## I4 K2 Pb1 [Imma]
GGA-PBEsol results
CBM effective mass: 0.24 m_0

## Cs1 K1 Se1 Te1 [P3m1]
GGA-PBEsol results
CBM effective mass: 0.28 m_0

## CdPb7Te8 [R3m]
r2SCAN meta-GGA results
CBM effective mass: 0.54 m_0

## Cs1 F4 Sb1 [C2]
GGA-PBEsol results
CBM effective mass: 1.40 m_0

## Sr4Li3AgTe4F4 [I-42m], -3% uniaxial strain along [110]
r2SCAN meta-GGA results
CBM effective mass: 0.35 m_0

## C10H9N3 [P-1], at 1.5 GPa
r2SCAN+D3(BJ) results
remark: doubtful
CBM effective mass: 7.11 m_0

## B4AlP3As2 [Imm2]
MS0 results
CBM effective mass: 0.47 m_0

## Cd6 O8 Ti1 [Fm-3m], at 6 gigapascals
r2SCAN meta-GGA results
CBM effective mass: 0.23 m_0

## B1 Ga2 In1 N4 [P-4m2]
GGA-PBEsol results
CBM effective mass: 0.19 m_0

## C8H4Cl2N2 [C2/c]
r2SCAN+D3(BJ) results
CBM effective mass: 3.74 m_0

## Ca2 Ge1 Se4 [P2_1/m]
WC results
remark: doubtful
CBM effective mass: 0.68 m_0

## Ca2 Sb2 Se1 Sr2 [I4/mmm], in the Ba2Ca2Sb2Se lattice
r2SCAN meta-GGA results
CBM effective mass: 0.31 m_0

## C6H2F4O2 [P2_1/c], biaxially strained by +1% in the (010) plane
rVV10 results
CBM effective mass: 0.62 m_0

## Al1 In1 N2 [P3m1]
AK13 results
CBM effective mass: 0.23 m_0

## As4 Cu2 Mg2 Sr3 [P-3m1]
BEEF-vdW results
CBM effective mass: 0.05 m_0

## Al2 O11 Si3 Sn1 [P1]
rev-vdW-DF2 results
CBM effective mass: 0.70 m_0

## Cr1 H6 Rb3 [Fm-3m]
r2SCAN meta-GGA results
CBM effective mass: 0.62 m_0

## Cs2SeS2 [Cmc21]
GGA-PBEsol results
CBM effective mass: 0.57 m_0

## C2H6Zn [P2_1/c]
r2SCAN+D3(BJ) results
CBM effective mass: 1.07 m_0

## Cd3 Hg1 Te8 Zn4 [R3m], [0001], [1-100] shear strain component = +3.6%
GLLB-SC results
CBM effective mass: 0.07 m_0

## AgNCO [R3m], on the lattice of NaNCO
DFT-LDA results
CBM effective mass: 0.65 m_0

## Sc2NbSbO8 [Cmmm]
mTASK results
CBM effective mass: 0.92 m_0

## Y2TaN3O [Immm]
BEEF-vdW results
CBM effective mass: 0.24 m_0

## Cd2 Ge1 Te4 [I-42m]
GLLB-SC results
remark: doubtful
CBM effective mass: 0.19 m_0